At the r2SCAN+rVV10 level, a surface Zr atom (bonded to 6 O, and to F of the adsorbate; 1.2 Å below the adsorbate-free surface's top heavy atom) beside intact adsorbed CF4 on bare monoclinic ZrO2(-111) (coverage 0.75 per nm²) shows a shortest Zr–O bond of 2.02 Å, a longest Zr–O bond length of 2.24 Å and a length of the Zr-F bond to the adsorbed species of 2.67 Å.